At the ωB97X-D3(BJ) level, gaseous BMeCl2⁻ (doublet, anion of: dichloro(methyl)borane) (remark: the ion is at best metastable) shows a ZPVE of 1.134 eV, a lowest vibrational frequency in the harmonic approximation of 204 cm⁻¹ and a largest harmonic wavenumber of 3102 cm⁻¹. According to r2SCAN ΔSCF, interstitial Ca in diamond cubic Si (Fd-3m) (charge +2, atom: Si with 4 Si at 2.31 to 2.50 Å and 1 Ca at 2.58 Å, 2.6 Å from the defect) (remark: such values missed their lab check; one k-point can split like atoms by about 0.3 eV; the frozen core may make Si's shifts 10 to 20% too large) has a Si 2p core-level binding energy shift from the defect-free crystal of 0.97 eV, a Si 2p initial-state CLS vs. defect-free bulk of 1.08 eV and a final-state relaxation contribution to the Si 2p BE shift from the perfect-lattice value of -0.11 eV. According to HSE06 ΔSCF on r2SCAN+rVV10 geometries, a C atom (in a molecule with no bond to the surface; bonded to 3 H and Si; one of 3 alike) of intact adsorbed SiMe3(NEt2) on a-SiO2 (4.1 OH/nm²) (coverage 0.69 per nm²) (remark: not checked against measurements; one small patch, and a learned potential made the glass; the surface is metastable, as it has a lower form; at best metastable, as a reacted form is lower) has a core-level C 1s binding-energy shift (relative to C bonded to 3 H and Si in gaseous SiMe3(NEt2)) of -0.08 eV. According to transition-state theory on optB88-vdW//r2SCAN+rVV10, methoxo(methyl)bis(methylcyclopentadienyl)hafnium adsorbed on a full inhibitor layer of butanal (bound by butanal → C4H7O* + ½ H2; 3.8 per nm²) on bare Ru(0001) (1.57 nm² cell) (remark: not checked against measurements; with estimated vibrations) has a kB T² d ln k_des/dT for molecular desorption at 250 °C of 0.91 eV, a log10 of the first-order rate constant for molecular desorption in s⁻¹ at 150 °C of 7.9, a log10 of the first-order rate constant for molecular desorption in s⁻¹ at 250 °C of 10.0 and a log10 of the first-order rate constant for molecular desorption in s⁻¹ at 350 °C of 11.4. According to harmonic transition-state theory on rev-vdW-DF2, Si3H8_ads → SiH3SiH2SiH2_ads + H_ads on silicon-terminated tetragonal WSi2(112) (remark: this method missed its lab check on barriers) has a log10 of the rate constant of the forward reaction in s⁻¹ at 200 °C of 9.6, a log10 of the rate constant of the forward reaction in s⁻¹ at 300 °C of 9.9, a log10 of the rate constant of the forward reaction in s⁻¹ at 400 °C of 10.2, a lg(k_rev/s⁻¹) at 300 °C, site-normalised, unit coverages of -0.1 and a log10 γ at 300 °C, γ = reaction probability per gas-surface collision of -2.1. According to DD-PBE0, fluorine incorporated in place of oxygen in a low-density amorphous InGaZnO4 network (mass density 4.75 g/cm³) (mean over sites) (remark: a learned potential made the glass; not checked against measurements; some of its traps are shallow in r2SCAN, and may ionise in a larger cell) has a (1+/1−) CTL below the CBM of 0.25 eV. At the transition-state theory on rev-vdW-DF2//r2SCAN+rVV10 level, the reaction O-H* + RuO4 → O-RuO3(OH)* on Mo native oxide, modeled as a-MoO3 with 4.1 OH/nm² (1.46 nm² cell, gas at 10 Pa) (remark: this method missed its lab check on sticking probabilities; an upper limit; from a constrained structure, not a true saddle; one patch of a glass that a learned potential made; with estimated vibrations) shows a log10 of the forward rate constant from the adsorbed state (s⁻¹) at 250 °C of 5.0. According to r2SCAN+rVV10, S adatom on a freestanding GaS monolayer (remark: the same atoms are lower as another defect; not checked against measurements) has a binding energy of the free neutral atom to the sheet (positive if bound) of 1.56 eV. At the r2SCAN+rVV10 level, the etch step *Re + *F → ReF(g) (the Re is an adatom, and takes F from the terrace) on Re(0001) with a terrace F density of 1.0 per nm² (1.05 nm² cell) (remark: not checked against measurements; the open-shell product is less sure) shows a ΔE_rxn (to separated products) of 6.16 eV and a desorption energy (E_des) of the gas-phase product of 7.14 eV. At the rev-vdW-DF2 level, MoOI2(ads) → MoOI(ads) + I(ads) on Si-terminated Mo3Si(110) (remark: this method missed its lab check) shows an Ea from the adsorbed reactant of 0.28 eV. According to scalar-relativistic CCSD(T), a neutral N atom interacting with a neutral Ag atom in vacuum (lowest electronic state found, relative to the separate atoms) (remark: not checked against measurements) has an interaction energy at a separation of 0.15 Å of 10783.1 eV, an interaction energy at a separation of 0.2 Å of 6313.1 eV, an interaction energy at a separation of 0.25 Å of 3941.0 eV, an interaction energy at a separation of 0.3 Å of 2572.9 eV, an interaction energy at a separation of 0.35 Å of 1756.6 eV and an interaction energy at a separation of 0.4 Å of 1250.0 eV. According to DFT (r2SCAN), V_Si–P_Si in fluorite-type CoSi2 (Fm-3m, no. 225) (in the lowest form on its migration path) (remark: not checked against measurements) has a defect relaxation volume of -6.3 Å³. According to ωB97M-V//ωB97X-D3(BJ), gaseous PtOF2 (name: difluorooxoplatinum) (remark: not checked against measurements) has an IE_v of 11.65 eV, an ionization energy (adiabatic) of 11.00 eV, an EA_v of 3.37 eV, an adiabatic electron affinity (AEA) of 3.88 eV and a VDE of the anion of 4.23 eV. At the RPBE//r2SCAN+rVV10 level, the reaction Hf(NH2)4* → Hf vacancy + Hf(NH2)4(g) at a top Hf atom (originally bonded to already come out onto the surface, 6.3 Å from its site, and has 6 F) on fluorinated monoclinic HfO2(-111), with 18.3 F per nm² (in a rebuilt form of the surface, 1.31 nm² cell) (remark: not checked against measurements; the surface has many rebuilt forms, and lower ones may exist; the surface is metastable, as it has a lower form) shows an energy change on desorption of the etch product of 1.20 eV. At the binary-encounter-Bethe (BEB) theory on Hartree-Fock orbitals with an ωB97M-V threshold level, gaseous CoMe(CO) (name: carbonyl(methyl)cobalt) (remark: not checked against measurements; Hartree-Fock's electronic state may differ from DFT's) shows a peak value of the total electron ionisation cross-section Q_ion of 8.46 Å² and a peak position of the electron-impact ionization cross section of 88 eV. At the r2SCAN + SOC level, YPdTl (P-62m, no. 189) (r2SCAN structure) shows a vF (Fermi-surface average) of 4.20 ×10⁵ m/s. According to RPBE on rescaled r2SCAN geometries, a substrate-free layer, 0.94 nm thick, parallel to the (110) plane of Nb (Im-3m, no. 229) (4 atomic layers, 300 K, current along [001]) (remark: not checked against measurements) has a width-normalized ballistic conductance at ΔEF = -0.2 eV of 21.5 G₀/nm, a width-normalized ballistic conductance at ΔEF = -0.1 eV of 21.0 G₀/nm, a width-normalized ballistic conductance at ΔEF = +0.1 eV of 18.6 G₀/nm and a width-normalized ballistic conductance at ΔEF = +0.2 eV of 16.9 G₀/nm. According to rev-vdW-DF2, a single Cu adatom on θ-TaN(0001), with a full layer of NH in the places of the next N (remark: an idealized termination) has a d(ad–N), shortest, most stable site of 1.98 angstrom, a height h at the preferred adsorption site, above the top atom of the clean surface of -0.03 angstrom, a Bader charge at the most stable site of 0.52 e and an absolute value of the Hirshfeld-projected spin moment on the adatom, most stable site of 0.00 μB. At the r2SCAN with a full core hole level, an O atom (neighbours Zn at 1.96 Å (which has 4 O), Zn at 1.97 Å (4 O), Zn at 2.01 Å (4 O), In at 2.22 Å (6 O)) in In-Ga-Zn oxide (amorphous, 1:1:4 metal atomic ratio) (defect-free, quenched sample 1, 1 eV broadening, energy scale calibrated to ZnO's measured peak) (remark: such values missed their lab check; a learned potential made the glass) shows an O K-edge absorption threshold (taken at a cross-section of 0.25 Mb) of 531.72 eV, an O K-edge XAS centroid (528–548 eV) of 538.67 eV, an E_peak (O K-edge XAS, peak 1 of 4) of 533.1 eV, an energy position of oxygen K-edge XANES peak 2 of 4 of 536.1 eV, a photon energy at the 3rd of 4 O K-edge absorption maxima of 539.4 eV and an O K-edge XAS peak position (4th of 4 peaks) of 546.8 eV. At the ωB97M-V/SMD//B3LYP-D4 level, the aqueous cleavage of the Si-O bond of Si(CH3)-O at a corner of the cage Si4O6, whose other corners bear H (a cluster model of a low-k organosilicate) by acid hydrolysis with H3O⁺ (3 further explicit waters, etchant at 1 mol/L, direct path with no adduct) (remark: this method missed its lab check; probably too high, as the hydronium must stay beside the bond) shows a free energy of activation ΔG_act (25 °C, max. rise from reactants or any prior minimum) of 78.9 kJ/mol, a log10 of the Eyring rate constant per bond (s⁻¹) at 25 °C and 1 M etchant of -1.0 and a log10 of the dilute-limit bimolecular TST rate constant per bond in M⁻¹ s⁻¹ at 25 °C of -1.0. At the transition-state theory on optB88-vdW//r2SCAN+rVV10 level, MoOCl4 adsorbed on a full inhibitor layer of acetylacetone (enol) (bound by Hacac → C5H7O2* + ½ H2; 2.7 per nm²), less one molecule per cell, on bare W(110) slab (1.48 nm² cell) (remark: not checked against measurements; with estimated vibrations) shows a kB T² d ln k_des/dT for molecular desorption at 400 °C of 5.29 eV, a log10 of the first-order rate constant for molecular desorption in s⁻¹ at 250 °C of -33.1, a log10 of the first-order rate constant for molecular desorption in s⁻¹ at 400 °C of -21.7 and a log10 of the first-order rate constant for molecular desorption in s⁻¹ at 550 °C of -14.5. According to transition-state theory on HSE06-D3(BJ)//r2SCAN+rVV10, tetrakis(dimethylamido)hafnium adsorbed on a full inhibitor layer of acetylacetone (enol) (bound by Hacac + OH* → C5H7O2* + H2O; 3.6 per nm²) on a-Al2O3 (7.2 OH/nm²) (1.11 nm² cell, gas at 10 Pa) (remark: not checked against measurements; one patch of a glass that a learned potential made; the slab has a lower form; with estimated vibrations) has a lg θeq for molecular adsorption at 250 °C, with no reactions considered of -12.2. According to DD-r2SCAN, Al_Si in 3C-SiC (F-43m, no. 216) (in its lowest form at each charge) (remark: not checked against measurements) has a lowest principal elastic dipole moment at charge 0 (positive sign: defect expands the lattice) of 0.8 eV, a median of the three elastic dipole tensor eigenvalues for the defect with charge 0 (positive when the crystal tends to expand) of 7.7 eV and a largest principal value of the elastic dipole tensor in charge state 0 (positive for lattice expansion) of 7.7 eV. According to DFT (r2SCAN), an In atom (bonded to 5 O; 3.30 Å from the defect) at interstitial H (charge -1; as H on metal; nearest metals Ga at 1.8 Å, In at 1.9 Å, Ga at 2.8 Å, In at 3.1 Å and In at 3.3 Å) in In-Ga-Zn oxide (amorphous, 2:2:1 metal atomic ratio) (remark: not checked against measurements; a learned potential made the glass; usually not the lowest form at this charge; without the cell's charged background, about 0.2 eV higher per unit of positive charge; with the core hole its sign may differ) has an initial-state chemical shift of the In 1s binding energy from its mean in the defect-free film of 0.33 eV and an initial-state indium 1s core-electron binding energy minus that of the same atom without the defect of -0.05 eV. At the RPBE level, a 4-atom Rh cluster on TiN(111), with a full layer of NH in the places of the next N (lowest form found, unreacted with the surface) (remark: the same calculation in r2SCAN+rVV10 missed its lab check; rests on an intact structure that is metastable against reacting with the surface; an idealized termination) shows an Eb/n relative to isolated adatoms (positive = attractive) of 1.03 eV, an energy cost of splitting off one atom as an isolated adatom of 2.36 eV, an energy per atom relative to the bulk metal of 2.29 eV, a per-atom atomisation energy of the adsorbed cluster into gas-phase atoms, leaving the clean slab of 2.70 eV and an energy cost of dividing into two surface-bound clusters with 2 and 2 atoms of 3.34 eV. At the ωB97M-V with measured sublimation enthalpies and rev-vdW-DF2's formation energy of the solid level, the reaction Ni(iPr-dad)2(g) + 6 Al(CH3)2Cl(g) → NiAl3(s) + 3 Al(CH3)Cl2(g) + 6 CH3CCH(g) + 3/2 C2H2(g) + 4 HCN(g) + 14 H2(g) (iPr-dad: 1,4-diisopropyl-1,4-diazabutadiene) (remark: this method missed its lab check) shows a ΔH_298K for the reaction of 22.41 eV. According to DD-PBE0, N on O's site in amorphous In-Ga oxide (In:Ga = 1:1) (at an O site originally bonded to Ga at 1.83 Å, In at 2.09 Å, In at 2.10 Å) (remark: a learned potential made the glass; not checked against measurements, and a related check on crystals missed; a single hole may be bound too weakly; one site in one model; includes a lasting rearrangement of the glass) has a (1+/0) CTL below the CBM of 2.39 eV and a (1+/0) CTL above the VBM of 1.06 eV. According to hybrid DFT (HSE06), tin diffusing interstitially in cubic InP (F-43m, no. 216) (path: the lowest for long-range travel, charge +2) (remark: a rival form or path lies close; the same calculation in r2SCAN missed its lab check) has a migration volume ΔVm = ∂Em/∂P of -1.3 Å³, a rate of change of the diffusion barrier with equibiaxial tensile strain in the (001) plane, lowest value over orientations of -43 meV/%, a strain derivative of the migration barrier for biaxial strain in the (001) plane (tensile positive), maximum over orientations of 51 meV/%, a lowest (signed) strain coefficient of the migration energy among orientations, under uniaxial tension along [110] of -78 meV/% and an upper limit over orientations of the slope of hopping barrier versus tensile strain, uniaxial loading along [110] of 75 meV/%. At the r2SCAN ΔSCF on r2SCAN+rVV10 geometries level, a Si atom (in Cl2Si; bonded to 2 Cl, and to 2 Co of the surface) of reacted SiCl4 (split into Cl2Si (on Co) and 2 × Cl (on Co)) on bare Co(0001) (coverage 1.19 per nm²) (remark: its lab check passed, but had no case like this; other products may be lower) shows a Si 2p3/2 core-electron binding energy (CEBE) from EF on a scale anchored to one measured line of 100.44 eV. According to ωB97M-V/SMD//B3LYP-D4 with no outer waters, the [ZrCl2(OH)3(H2O)]⁻(aq) → [ZrCl2(OH)3]⁻(aq) step (octahedral → TBP, both in the singlet state) (balanced by liquid water) (remark: not checked against measurements) has a standard Gibbs free energy change at 25 °C of 17.2 kJ/mol. At the HSE06 on r2SCAN geometries level, SiGe (F-43m) with B on 3.7% of the Ge sites (8.7×10²⁰ cm⁻³) (ordered alloy, periodic array of neutral dopants, at the undoped r2SCAN lattice, no spin-orbit coupling) (remark: not checked against measurements) shows a Fermi velocity relative to that of the undoped band, corrected for supercell zone folding of 1, a retained spectral weight (unfolded band, Fermi surface) of 99 %, a B character of the band at the Fermi surface of 1.7 % and a fraction of the band on the replaced host atom prior to doping, at the Fermi surface of 2.2 %. At the rev-vdW-DF2//PBE0-D3(BJ) level, the gas-phase reaction BH2N(CH3)2 → BN(CH3)2 + H2 (remark: the same calculation in ωB97M-V missed its lab check on main-group barriers) shows a transition-state enthalpy relative to reactants at 298 K, one step of 354.4 kJ/mol.